α-cristobalite SiO2(101) with 4.9 single silanols per nm², band of the bend of CH bonded to two C and Ru (mixed with the skeletal bend at CH bonded to two C and Ru; the 5th highest in wavenumber of 8 such; one mode per cell) at the reacting site after the step Ru(chd)(CO)3 → Ru(chd)(CO)2* + CO (chd = 1,3-cyclohexadiene), 1.6 nm² cell; r2SCAN+rVV10 (remark: such values missed their lab check in r2SCAN+rVV10; the product may have lower forms); harmonic wavenumber: 1028 cm-1